First-principles data

PBEsol on rescaled r2SCAN geometries predicts that an added carbon atom in amorphous Ta75Si25 (in one cell, at the highest saddle of the easiest endless path, with nearby atoms Ta 2.02, Ta 2.05, Ta 2.11, Ta 2.30, Ta 2.33 Å away, without zero-point energy) (remark: not checked against measurements; the glass itself settled at a site, which makes this unsure; a most stable site has a host atom moved to another place, and a lower one may have been missed; for H in metallic glasses such barriers are mostly above the measured ones; a learned potential made the glass) has an activation energy for diffusion of 2.62 eV.
B3LYP-D4/C-PCM gives the Si-H bond cleavage of cluster SiH(GeH3)2-H (SiGe model) by OH⁻(aq) with N(CH3)4⁺(aq) (3 further explicit waters, etchant at 1 mol/L, its parts already together, associative path) (remark: this method missed its lab check; rough, as its top isn't a saddle) a Gibbs energy change at 25 °C on going from the structure at the foot of the ωB97M-V barrier to the one at its top of 88.9 kJ/mol.
DFT (r2SCAN) gives an O atom (bonded to 3 In and 1 Zn; 3.40 Å from the defect) at an O vacancy with one H 3.5 Å away (charge -1; as H on metal; the missing O was bonded to 2 In and 1 Ga; the metals nearest to the vacant site are In at 1.7 Å, In at 1.8 Å, In at 2.1 Å, In at 3.0 Å and In at 3.6 Å) in amorphous In-Ga-Zn-O (In:Ga:Zn = 4:1:1) (remark: not checked against measurements; a learned potential made the glass; it may ionize in a larger cell; metals trap two of the electrons, and in HSE06 such forms are almost never as stable as charge +1; without the cell's charged background, about 0.2 eV higher per unit of positive charge; with the core hole its sign may differ) an initial-state chemical shift of the O 1s binding energy from its mean in the defect-free film of 0.16 eV and a defect-induced initial-state shift in the O 1s binding energy of the same atom of -0.08 eV.
r2SCAN+rVV10//rev-vdW-DF2 predicts that MoO2Br2(a) → MoOBr2(a) + O(a) on Si-terminated t-MoSi2(112) predosed to a coverage of 8.1 Cl atoms/nm² (1.24 nm² cell) (remark: the same calculation in rev-vdW-DF2 missed its lab check on clean surfaces' barriers; the layer has a lower arrangement that the search missed; the surface itself rearranges; the layer rearranges into a higher form than its reference, and a lower one may exist; may include a further rebuilding of the surface; any barrier to entering the layer is left out; the top lies below the separated reactants or products) has a transition-state energy referenced to the vapour-phase reactant of -1.24 eV.
CCSD(T)//PBE0-D3(BJ) gives the gas-phase reaction CH3CH2NCH2 → C2H5 + CH2N a ΔH_rxn at 298 K of 303.9 kJ/mol.
r2SCAN + harmonic transition-state theory predicts that an As dangling bond (backed by two Ga) near the interface of Al2O3 on As-terminated GaAs(001) (0.7 Å into the GaAs from interface 1, the upper As-terminated (001) face of GaAs against Al2O3, total charge 0, reaction: As-H → H in one of that atom's back bonds) (remark: one path at one site in one model; the bonds that change differ from those named; only H's modes are counted, with one too many at the saddle; no tunnelling; not checked against measurements) has a hydrogen-to-deuterium isotope effect on the forward reaction rate at 125 °C of 1.1 and a hydrogen-to-deuterium isotope effect on the forward reaction rate at 400 °C of 1.0.
DFT (r2SCAN) gives the B interstitial in orthorhombic titanium disilicide (TiSi2) [Cmcm, #63] (most stable site, B next to 3 Si and 2 Ti) a nearest B–Si separation of 1.93 Å, a nearest B–Ti separation of 2.03 Å and a B offset from the nearest ideal Ti position of 1.78 Å.
DFT (r2SCAN) predicts that an O atom (bonded to 1 Ga and 2 Zn; 3.84 Å from the defect) at an O vacancy (charge 0; the missing O was bonded to 2 Ga and 1 Zn; nearest metals Ga at 1.6 Å, Ga at 1.7 Å, Zn at 2.7 Å, Ga at 3.4 Å and Zn at 3.5 Å) in amorphous In-Ga-Zn-O (In:Ga:Zn = 2:3:1) (remark: such values missed their lab check; a learned potential made the glass) has a C_Q(¹⁷O) of 4.48 MHz and an EFG asymmetry parameter η of 0.49.
hybrid DFT (HSE06) gives B on C's site next to Si on C's site in C [Fd-3m] (charge 0, spin 1/2, about C3v symmetry, nucleus: C with 4 C at 1.53 to 1.55 Å, 2.31 Å from the atom with the most spin, mean of 3 alike) a principal ¹³C hyperfine coupling constant of smallest magnitude of 18.5 MHz, a ¹³C hyperfine tensor eigenvalue with the second-largest absolute value of 18.7 MHz, a largest-magnitude principal value of the ¹³C hyperfine tensor of 36.3 MHz and a core spin-polarisation contribution to the ¹³C Fermi contact term of -5.76 MHz.
LAK on r2SCAN geometries gives a Zn atom (bonded to 4 O; 3.97 Å from the defect) at interstitial H (charge -1; as H on metal; nearest metals In at 1.7 Å, Ga at 2.4 Å, Ga at 2.9 Å, In at 2.9 Å and In at 3.2 Å) in amorphous In-Ga-Zn-O (In:Ga:Zn = 3:1:1) (remark: such values missed their lab check; a learned potential made the glass; usually not the lowest form at this charge; the sign means little, as η is near 1) a zinc-67 quadrupolar coupling C_Q of 15.4 MHz.
RPBE//r2SCAN+rVV10 predicts that a neutral Se atom on Ge's site in H-covered Ge(111) (1.25 nm² cell) (remark: r2SCAN+rVV10 missed its lab check) has an E_seg(8→1) (negative = favourable) of -0.53 eV, an E_seg, L8 → L4 (negative if favorable) of 0.01 eV and a segregation energy from the eighth atomic layer to the top atomic layer, with that site's H gone to the gas as ½ H2 (negative if favourable) of -1.32 eV.
DFT (PBEsol) gives Cu diffusion along the Σ19 (331)[1-10] symmetric tilt grain boundary in fcc Al (remark: the same calculation in r2SCAN missed its lab check) a total activation energy for diffusion along [1-10] of 0.18 eV, a total activation energy for diffusion along [11-6] of 1.24 eV, an activation energy in the easiest direction minus the bulk value of -1.15 eV and a difference between grain-boundary and bulk activation energies plus segregation energy (lowest-barrier direction) of -1.55 eV.
DFT (PBEsol) predicts that the band of the antisymmetric Rh-O stretch of O bonded to C and three Rh (mixed with the skeletal bend at Rh bonded to O and 9 Rh; 2 modes per cell) at the reacting site before the step OMe* → O* + CH3* (earlier: OMe is adsorbed alone) on pristine Rh(111) (1.0 nm² cell) (remark: not checked against measurements) has an IR intensity per cell with the field normal to the surface of 0.0 km/mol.
DFT (r2SCAN) gives a Zn-for-Ga substitution neighboring a Li-for-Ga substitution in gallium(III) nitride (GaN) (net spin 2 μB at charge +1 and 1 μB at charge 0) (remark: the spin is unsure; such barriers missed their lab check, and real ones can be far lower) a classical electron capture barrier at charge +1 from the configuration coordinate diagram of 0.58 eV.
DFT (r2SCAN) gives an O atom (bonded to 1 Ga and 3 Zn; 3.11 Å from the defect) at an O vacancy (charge 0; the missing O was bonded to 4 Zn; nearest metals Zn at 1.5 Å, Zn at 1.6 Å, Zn at 1.9 Å, Zn at 2.2 Å and Zn at 3.1 Å) in a-Ga-Zn-O (cation ratio Ga:Zn = 1:2) (remark: such values missed their lab check; a learned potential made the glass) a C_Q(¹⁷O) of 1.48 MHz and an EFG asymmetry parameter η of 0.70.
r2SCAN-D4/SMD//B3LYP-D4 gives the wet-etch step in which HCl in water breaks the Ge-Se bond of the GeSe cluster model GeH2(OH)-SeGeH3 (3 further explicit waters, etchant at 1 mol/L, its parts already together, associative path) (remark: this method missed its lab check; the change with temperature is unreliable) a log₁₀(k_TST/s⁻¹) per bond (80 °C, [preassociated etchant] = 1 M) of 2.7.